Simulation summary

Crystal & Space group & Method & Remark & Formation energy [eV/atom] \\
\hline
InVO$_{3}$ & R32 & GGA-PBE & - & -1.8 \\
Ru$_{3}$Ni$_{2}$ & Immm & r²SCAN & doubtful: it includes the strain energy of another functional's geometry & 0.2 \\
BSb & P63mc & PET-OMat-S (machine-learned potential) & - & 0.4 \\
SeMoO$_{6}$ & P4/mmm & GGA-PBE & - & -0.9 \\
BaSbPO2 & P4/mmm & MACE-MPA-0 (machine-learned potential) & - & -1.2 \\
tungsten diphosphide & Pa$\bar{3}$ & MACE-MPA-0 (machine-learned potential) & - & 0.2 \\
ordered W$_{0.5}$Mo$_{0.5}$Se$_{0.25}$Te$_{1.75}$ & P3m1 & PW91 & doubtful: it includes the strain energy of another functional's geometry & -0.2 \\
Ba2FeTaO6 & P4/mmm & LAK & not the ground state; doubtful: it includes the strain energy of another functional's geometry & -3.0 \\